Ti (space group No. 194), La diffusing by the vacancy mechanism, on the Ti sublattice, in a pair with one Ti vacancy by PBEsol on r2SCAN geometries (remark: the same calculation in r2SCAN missed its lab check on differences between solutes) -> diffusion activation energy at the equilibrium vacancy concentration 2.30 eV, activation energy of diffusion at a fixed vacancy concentration 0.08 eV